Calculated properties

r2SCAN predicts that Na2AuAs in Cmcm has a static k value of 21.
r2SCAN predicts that SrAl2TeO6 in C2/c has a static k value of 8.
r2SCAN gives Bi4Ge3O12 in I-43d a static k value of 16. As measured, Bi4Ge3O12 (I-43d) has a static permittivity of 16.4 (eulytite, single crystal, 298 K).
r2SCAN gives BaRuO5 in R-3c a static k value of 10.
r2SCAN and r2SCAN+rVV10 gives KZnSb in P-6m2 a static k value of 12.
r2SCAN and r2SCAN+rVV10 gives beta-WCl6 a static k value of 7.
r2SCAN and r2SCAN+rVV10 gives Mg3Ga2Se6 in R3 a static k value of 8.
r2SCAN predicts that SrPdF6 in R-3 has a static k value of 5.
r2SCAN gives SrCaO2 in R-3m a static k value of 16.
r2SCAN gives Mg3Nb2O8 in C2/m a static k value of 9.
r2SCAN and r2SCAN+rVV10 predicts that C6H12CaO14P2 in P-1 has a static k value of 5.
r2SCAN predicts that Mg4As2O in I4/mmm has a static k value of 28.
r2SCAN and r2SCAN+rVV10 predicts that Cs4SrSn3Se9 in R3 has a static k value of 9.
r2SCAN and r2SCAN+rVV10 predicts that orthorhombic PbO has a static k value of 75. Measurements on PbO (Pbcm) find a static permittivity of 25.9 (β-PbO massicot, orthorhombic).
PBEsol+U gives AgSb2O6 in C2/m a static k value of 16.
r2SCAN+U and HSE06 gives CuNiO2 in C2/m a static k value of 10.